DFT results

tetragonal BSi2As(110) surface (I-42d), 9.0 Å thick film by LAK => work function φ 4.61 eV
orthorhombic FrAuSe (Cmcm) by r2SCAN+D4 => formation energy -0.83 eV/atom
trigonal TaNb2Fe8Al (P3m1), neutral Nb-site vacancy (V_Nb) (next to 3 Al, 12 Fe and 1 Ta), vs. pure elements, 36 atoms/cell by r²SCAN => E_f 3.77 eV
CsO3 (P21/c), (100) surface, 11.6 Å film by PBEsol (remark: doubtful: the cells may differ in a second way, such as a distortion that only some of them made, so their differences needn't come from the stated change) => surface energy 0.08 J m-2
tetragonal ScNbSi(100) surface (I4/mmm), 5.7 Å thick film by r²SCAN => average nearest-neighbor distance 2.715 Å, vertical distance between the film's topmost and bottommost nuclei 4.090 Å, minimum interatomic distance 2.668 Å
monoclinic W3Se4STe (Cm) by PET-OMat-S+D3(BJ) (machine-learned potential) => B_0 56 GPa
BaRhCu2 (R-3m), (11-20) surface, 6.4 Å film by HSE06 => density of electronic states g(E) within roughly 0.2 eV on either side of the Fermi level 0.467 states/eV per atom
tetragonal Ru2CuO6 (P42/mnm) by MACE-MPA-0 (machine-learned potential) => G_Hill 51.89 GPa, Hill-averaged Young's modulus 142.5 GPa, elastic constant C11 214.1 GPa, elastic constant C12 157.5 GPa, elastic constant C13 163.1 GPa, elastic constant C33 329.4 GPa
rhombohedral RuMn3S6 (R-3), Mn-site Ni (Ni_Mn) (site 1 of 2), sublattice concentration 1/9 by HSE06 (remark: not the ground state; doubtful: it includes the strain energy of another functional's geometry) => ΔE_sub 0.68 eV
rhombohedral PdPbF6 (R-3m) by SevenNet-l3i5 (machine-learned potential) => volume 14.0 Å³ per atom
monoclinic In5Al3Sb8 (Pm), neutral Sb-site vacancy (V_Sb) (site 5 of 8), vs. pure elements, 32 atoms/cell by LDA (remark: doubtful: it includes the strain energy of another functional's geometry) => E_f 2.53 eV
tetragonal CoCu2Al2 (I4mm) by HSE06 => density of electronic states g(E) within roughly 0.4 eV on either side of the Fermi level 0.259 states/eV per atom, spin polarisation near the Fermi level -33.26 %, maximum spin magnetic moment on a single atom 1.606 Bohr magnetons